Simulation summary

strontium diphosphate (C2/m), +3.38% shear deformation between [001] and [010] by GGA-PBEsol => static permittivity 8.4 [measured: unstrained Sr2P2O7 (α, Pnma): static permittivity 7.1 (ceramic, microwave frequency)]